orthorhombic SrCa2Ir [Cmcm] | r²SCAN+SOC | density of states within about 0.4 eV of the Fermi energy 0.523 states/eV per atom
MgCdHgS3, (010) thin film, about 8 Å thick ({100} on the underlying tetragonal axes) | WC | E_vac − E_VBM 5.76 eV
hexagonal Zr6GaBi2 [P-62m], (10-10) slab, 19.9 Å film | LDA | WF 3.98 eV
tetragonal Ca2RhAgN [P4/mmm] | MACE-MPA-0 (machine-learned potential) | V/N 19.2 Å3/atom
hexagonal Ag6InSn [P-6m2], substitutional bismuth impurity at the tin site, 1 in 6 | r2SCAN | lattice parameter a 6.011 Å | c-axis lattice parameter 4.793 Å | doped-site bond distance d_avg, averaged over the 12 nearest neighbours 3.056 Å | volumetric strain based on volume per atom 0.818 %
monoclinic Na2ScCrSe4 [P2/m], substitutional cadmium impurity at the chromium site, 1 in 4 | HSEsol (remark: doubtful: the moment doesn't fit the electron count, so bands are partly filled on this k-mesh) | computed widest gap in the density of states around EF 1.393 eV | computed highest occupied to lowest unoccupied eigenvalue gap 0.000 eV | total magnetic moment per cell 8.999 Bohr magnetons | maximum atom-resolved spin moment 3.188 Bohr magnetons
monoclinic Sn3Si4 [C2/m], neutral tin-on-silicon antisite defect (site 4 of 4), 42-atom cell | PBEsol | density of states within about 0.4 eV of the Fermi energy 0.055 states/eV per atom
rhombohedral InGaSTe [R3m], freestanding sheet, 3 layers | r²SCAN+D3(BJ)-ATM+SOC | directionally averaged hole effective mass (harmonic mean) 0.189 mₑ
cubic Ta3Zn2N [P4132], (0 0 1) slab, 3.5 Å film | r²SCAN+rVV10 (remark: doubtful: the k-mesh, or the interpolation on it, may be too coarse) | WF 4.05 eV
trigonal As2PS6 [P-31m] | vdW-DF3-opt1 | formation energy from the elements -0.16 eV atom⁻¹
tetragonal Ta3IrRh2 [P4/mmm] | r2SCAN | V/N 15.7 Å3/atom
orthorhombic BaMgAg [Pnma], substitutional lead impurity at the magnesium site, 1 in 8 | WC | density of states within about 0.4 eV of the Fermi energy 0.618 states/eV per atom
orthorhombic CoAg7 [Fmmm] | PET-OMat-S (machine-learned potential) | V/N 17.1 Å3/atom
Fe4Cu3CdO12 [Im-3] | PBEsol | density of states within about 0.4 eV of the Fermi energy 0.548 states/eV per atom | spin polarisation near the Fermi level -21.84 % | maximum atom-resolved spin moment 1.674 Bohr magnetons
cubic K2CoF6 [Fm-3m] | WC (remark: doubtful: it includes the strain energy of another functional's geometry) | formation energy from the elements -2.27 eV atom⁻¹
monoclinic Na4FeO3 [Cc], neutral native iron interstitial, 48-atom cell | GW (G0W0@r²SCAN) (remark: doubtful) | computed widest gap in the density of states around EF 0.787 eV | computed highest occupied to lowest unoccupied eigenvalue gap 0.587 eV